## In3AlPNSb2 [Pm]
MACE-MPA-0 (machine-learned potential) results
bulk modulus: 57 GPa

## monoclinic PbGeSTe [#8]
r2SCAN0 results
computed energy gap: 1.47 eV

## cubic RhRuHf$_2$ [#225]
SG4 results
formation enthalpy: -0.79 eV/atom

## AlBN2 [P3m1], +1% biaxial strain in the (0001) plane
PET-MAD-S 1.6 (machine-learned potential) results
strain energy: 2.922 meV atom⁻¹
avg. in-plane stress (+ = tension): 5.580 GPa

## trigonal AlGaBP$_3$ [#156]
PET-MAD-S 1.6 (machine-learned potential) results
lowest zone-center optical phonon frequency (negative if imaginary): 91.66 cm⁻¹
directionally averaged lattice thermal conductivity κ$_L$ at 300 K: 35.16 W m-1 K-1
lattice thermal conductivity κ$_⊥$ (normal to c) at 300 K: 38.29 W m-1 K-1
lattice thermal conductivity in the c direction at 300 K: 28.89 W m-1 K-1
average lattice thermal conductivity of the isotopically pure crystal at 300 K: 36.22 W m-1 K-1

## InGaY2N4 [R3m]
DFT (LDA) results
electron band mass: 0.16 m_0

## monoclinic Sn$_2$Ge$_2$S$_3$Te [#6]
DFT (LDA) results
hole effective mass (harmonic mean over directions): 1.143 m_0

## tetragonal Pb$_2$Mn$_2$Y [#139]
PBEsol+DMFT results
remark: not the ground state
maximum PM-phase persistent d-shell moment: 3.700 Bohr magnetons
maximum equal-time d-shell moment: 3.805 Bohr magnetons

## tetragonal IrNb$_4$ [#87]
hybrid DFT (HSE06) results
remark: without LO-TO splitting
highest optical phonon frequency at Γ: 271 cm⁻¹

## trigonal In$_3$ZnLaBa [#156]
hybrid DFT (HSE06) results
formation enthalpy: -0.56 eV/atom

## orthorhombic AlZn$_2$Mn$_3$ [#65]
PBEsol+DMFT results
maximum PM-phase persistent d-shell moment: 3.011 Bohr magnetons
maximum equal-time d-shell moment: 3.266 Bohr magnetons

## rhombohedral PtBaF [#166]
PET-MAD-S 1.6 (machine-learned potential) results
stiffness matrix element C44: 27.63 GPa
ν (Hill average): 0.336
v$_L$ (polycrystal): 3.877 km/s
polycrystalline transverse sound velocity: 1.928 km/s
θ$_D$^el: 225.9 K